Computed values

Compound  System  Functional  Remark  XPS chemical shift of Hf 4f7/2 from the substrate component [eV]
hydroxylated monoclinic HfO2(-111), with 2.3 terminal OH and 2.3 bridging OH per nm²  surface Hf atom (bonded to 6 O, and to O of the adsorbate; 1.6 Å below the adsorbate-free surface's top heavy atom) beside the adsorbed product of the step Ru(dmbd)(CO)3 → Ru(dmbd)(CO)2* + CO (dmbd = 2,3-dimethylbutadiene), coverage 0.76 per nm²  PBEsol ΔSCF on r2SCAN+rVV10 geometries  its lab check passed, but had no case like this; the product may have lower forms; less sure for a transition metal in a compound  0.27